Simulation summary

underdense amorphous InGaZnO$_{4}$ of density 4.75 g/cm³, O atom (bonded to 1 In, 1 Ga and 2 Zn; 2.93 Å from the defect) at an O vacancy holding one H (charge +1; as H on metal; the missing O was bonded to 2 In and 1 Zn; nearest metals In at 1.7 Å, In at 2.4 Å, Ga at 3.1 Å, Zn at 3.3 Å and In at 3.6 Å); LAK on r2SCAN geometries (remark: such values missed their lab check; a learned potential made the glass); NQCC C_Q for ¹⁷O: 2.95 MHz